| crystal | case | method | remark | net growth per cycle (GPC) of Pt at 200 °C [atoms/nm²] | net growth per cycle (GPC) of Si at 200 °C [atoms/nm²] |
|---|---|---|---|---|---|
| thermal ALD of PtSi on Si-terminated PtSi(011) (b < a < c setting) using PtF₆ followed by Si₂H₆ | doses: 10 Pa for 2 s then 100 Pa for 10 s, with 5 s purges | a mean-field microkinetic model on RPBE//rev-vdW-DF2 (worse than guessing on published processes) | this model missed its lab check; some by-products' volatility is assumed; saturation is unsure, as dense layers rebuild the surface; no growth of PtSi; that may be false, as this functional puts deposition too far uphill; not yet steady; a gap in growth may be false, as a full layer can jam in the model | 0.00 | 0.00 |